Computed values

PBE+D3(BJ) run on In2AlGaP4 in Pm finished: excess enthalpy over a mechanical mixture of Pmn21 InAlP₂ and Pmn21 InGaP₂ = 0.553 meV per atom